First-principles data

Task: estimate the PBEsol+D3 result for Cd4STe3 [Pmm2] (fixed Hg4STe3 cell).
Answer: computed smallest direct gap 0.572 eV

Q: What does EAM (force field) give for FePtNi6 [Pmm2] (ε_biax = -1.5% in the (001) plane)?
A: The energy relative to the unstrained cell is 4.350 meV/atom and the mean in-plane stress, positive in tension is -4.250 GPa.

Task: estimate the MACE-MPA-0 (machine-learned potential) result for TiCoGe [P-62m].
Answer: volume 13.8 Å³/atom

Q: What does PBEsol give for SnSiGe2 [Cm] (-2% biaxial strain in the (100) plane)?
A: The lattice constant a is 13.74 Å, the lattice constant b is 4.037 Å, the lattice constant c is 11.45 Å, the density is 5.033 g/cm³, the mean distance to the nearest neighbour is 2.464 Å and the shortest distance from Sn to its first shell of neighbours is 2.560 Å.

Task: estimate the MACE-MPA-0 (machine-learned potential) result for Mg2CdZnO4 [P4/mmm] (ε_biax = -0.5% in the (100) plane).
Answer: lowest optical phonon at the zone centre (negative if imaginary) 103.5 cm⁻¹

Q: What does MS2 give for VWS4 [P-6m2]?
A: The net moment is 0.15 μB/atom.

Task: estimate the PET-OMat-S (machine-learned potential) result for HfWN2 [P-6].
Answer: lowest optical phonon at the zone centre (negative if imaginary) 137.4 cm⁻¹

Task: estimate the PBE+D3(BJ) result for WMoS4 [Pm].
Answer: mean distance from the S site to its 3 nearest neighbours 2.431 Å

Q: What does PBEsol give for Al2AsSb [Pmn21] (-4.5% [010] uniaxial strain) (remark: doubtful)?
A: The static permittivity is 12.8.

Task: estimate the PBE+D4 result for 3C-SiC [F-43m].
Answer: energy of formation -0.31 eV/atom
Measurements on SiC (F-43m) find a formation enthalpy of -66.9 kJ/mol (3C, 300 K).

Task: estimate the Stillinger-Weber (force field) result for CdHg2ZnTe4 [Pmm2] (+2.4% uniaxial strain along [001]).
Answer: energy relative to the unstrained cell 2.104 meV/atom and uniaxial stress, positive in tension 0.878 GPa

Q: What does RPBE give for Pb2ZrTiO6 [R3m]?
A: The computed band gap is 2.63 eV.